Formula & Symmetry & Theory & Result \\
\hline
K4Au2SbAs & Amm2 & r2SCAN+rVV10 shifted to the HSE06 gap & refractive index in the long-wavelength limit 2.70; high-frequency relative permittivity 7.32; 589 nm refractive index 3.46; Δn (long-wavelength limit) 0.585; birefringence Δn at 589 nm 1.209; threshold energy for direct absorption of 1 per micrometer 1.94 eV \\
MnNp$_2$Rb$_2$S$_6$ & C2/m & r2SCAN+rVV10 & magnetization M 0.0 Bohr magnetons per atom \\
C$_{16}$H$_{26}$Co$_2$O$_4$P$_2$ & P-1 & r2SCAN+rVV10 & mean atomic volume 10 Å3/atom \\
Te$_4$TiY$_2$ & C2/m & r2SCAN+rVV10 & Te 5p-band center vs. VBM (occupied states) -3.01 eV \\
MnPt$_4$Zn$_3$ & I4/mmm & r2SCAN & magnitude of m$_s$(Mn) with SOC 4.02 μB \\
BrIrLa & P-3m1 & r2SCAN+rVV10 & ρλ figure of merit along the worst transport axis 709 ×10⁻¹⁶ Ω m² \\
Ga$_2$Pd$_6$Sr$_3$ & Im-3m & r2SCAN & main component V$_{zz}$ of the EFG tensor at Sr 7.81 ×10²¹ V/m²; EFG asymmetry parameter η at the Sr site 0.00; Sr quadrupolar coupling constant C$_Q$ (absolute value) 57.6 MHz; max. NQR freq. (Sr) 9.60 MHz; main component V$_{zz}$ of the EFG tensor at Pd 10.4 ×10²¹ V/m²; EFG asymmetry parameter η at the Pd site 0.34 \\
Ca$_3$Fe$_2$Ga$_2$O$_{10}$ & Pc & r2SCAN+U & magnetization M 0.5 Bohr magnetons per atom \\
Mg$_2$O$_9$Ti$_4$ & P-3c1 & r2SCAN+U & valence band edge splitting ΔE$_v$ between spin channels 3.43 eV; opposite-spin conduction band edge above the CBM 0.29 eV \\
Nb$_6$PdRh & I4/mmm & r2SCAN & ρλ figure of merit along the worst transport axis 12.8 ×10⁻¹⁶ Ω m² \\
Mg$_3$Rh$_3$Zn & Cmmm & r2SCAN & volume-specific absorption cross-section σ$_{abs}$/V of a small sphere in H₂O (400–700 nm) 22 μm²/μm³; volume-specific absorption cross-section σ$_{abs}$/V of a small sphere in H₂O (700–1350 nm) 7.6 μm²/μm³ \\
InSc$_2$Zn$_5$ & Cmcm & r2SCAN & average Sc Bader charge 1.53 e; average Zn Bader charge -0.42 e; average In Bader charge -0.95 e \\
Mn$_3$Na$_4$PaSe$_8$ & R-3m & r2SCAN & average Na Bader charge 0.85 e; average Mn Bader charge 1.21 e; average Pa Bader charge 2.19 e; average Se Bader charge -1.16 e \\
La$_2$SrZn$_3$ & P4/mmm & r2SCAN & average Sr Bader charge 1.24 e; average La Bader charge 1.12 e; average Zn Bader charge -1.16 e \\
InNiS$_2$ & Cc & r2SCAN & compression modulus 70 GPa \\
alpha-Al$_2$B$_2$O$_7$Rb$_2$ & - & r2SCAN & valence-band separation E$_{v1}$ − E$_{v2}$ 0.00 eV \\
NbNiRu & Amm2 & r2SCAN & number of electrons in occupied 4d states per Nb atom 4.2; occupied Nb 4d band center relative to the Fermi level -3.17 eV; number of electrons in occupied 3d states per Ni atom 8.8; occupied Ni 3d band center relative to the Fermi level -2.21 eV; number of electrons in occupied 4d states per Ru atom 7.3; occupied Ru 4d band center relative to the Fermi level -2.90 eV \\
C4H14Ga2N2Se5 & C2/c & r2SCAN+rVV10 & n-type DOS effective mass 4.3 mₑ; N$_C$ (300 K) 2.2e+20 cm⁻³; splitting between the lowest and second-lowest conduction bands 0.97 eV; hole mass 3.9 mₑ; hole DOS mass m$_{dh}$ 5.1 mₑ; effective density of states at the valence band edge at room temperature 2.9e+20 cm⁻³ \\
Sc4SnTe3 & I4/mmm & r2SCAN+rVV10 & real relative permittivity (n² − k²) at 633 nm 5.0; imaginary part of the relative permittivity at 633 nm 11 \\
Ca(OH)Cl (calcium hydroxychloride) & P3m1 & r2SCAN+rVV10 & valence-band separation E$_{v1}$ − E$_{v2}$ 0.00 eV \\
CrF$_6$In$_2$Rb & Pnnm & r2SCAN+U & In quadrupolar coupling constant C$_Q$ (absolute value) 192 MHz; max. NQR freq. (In) 31.9 MHz; main component V$_{zz}$ of the EFG tensor at Cr 0.44 ×10²¹ V/m²; EFG asymmetry parameter η at the Cr site 0.50; Cr quadrupolar coupling constant C$_Q$ (absolute value) 1.60 MHz; max. NQR freq. (Cr) 0.830 MHz \\
NH$_4$Gd(C$_2$O$_4$)$_2$·H$_2$O & P2/c & r2SCAN+rVV10 & average atomic basin volume of nitrogen from Bader analysis 18.3 Å^3; average atomic basin volume of hydrogen from Bader analysis 2.5 Å^3; average atomic basin volume of gadolinium from Bader analysis 13.6 Å^3; average atomic basin volume of carbon from Bader analysis 5.0 Å^3; average atomic basin volume of oxygen from Bader analysis 16.3 Å^3 \\
Sc3Zr3IrTe2 & P-62m & r2SCAN & bare Drude plasma energy 2.80 eV; lowest bare plasma energy over all polarisations 1.42 eV; position of the lowest plasmon resonance 16.81 eV; −ε$_1$/ε$_2$ at 633 nm 0.03; solar energy absorption of an opaque layer 44 %; luminous transmittance T$_{lum}$ for a 10 nm thin film 24 % \\
BiSb$_3$Te$_4$Y$_8$ & R-3m & r2SCAN+rVV10 & shear modulus 38.3 GPa; Young's modulus E 96.1 GPa; Poisson's ratio 0.25; D$_{calc}$ 6.33 g/cm^3; bulk modulus 65.4 GPa; A^U 1.6 \\